Computed values

Compound, System, Functional, Pd displacement from the ideal lattice site [angstrom]
4H-carborundum, "palladium substitutional on carbon (Pd_C), 4H polytype, hexagonal (h) C site, charge +2", DFT (r2SCAN), 0.02